| crystal | symmetry | case | lab value | method | remark | total magnetic moment per atom [μ_B/atom] |
|---|---|---|---|---|---|---|
| intermetallic VPt | Pm-3m, cubic | - | - | GAM | - | 1.4 |
| UWB4 (uranium tungsten boride) | Cmmm, orthorhombic | - | - | HSE06 | doubtful | 0.3 |
| Zr2V2S7Se | Cm, monoclinic | constrained to the Zr2Sn2S7Se lattice | - | EV93 | - | 0.2 |
| Fe5SbAs3 | Imm2 | +2.25% shear strain between [001] and [100] | - | r2SCAN | - | 1.5 |
| FeRh2In | P4/mmm | - | - | r²SCAN+rVV10 | - | 1.2 |
| WTi3O8 | Immm | - | - | OFR2 | - | 0.1 |
| Mn2GeSn | P4/mmm, tetragonal | constrained to the Mn2GeAl lattice | - | LDA | - | 0.3 |
| 2H-CsNiF3 | - | AFM, alternating (0001) planes | CsNiF3 (phase not stated): saturation moment per atom 0.12 μB (4.2 K, not the form ordering near 2.7 K) | PBEsol | - | 0.0 |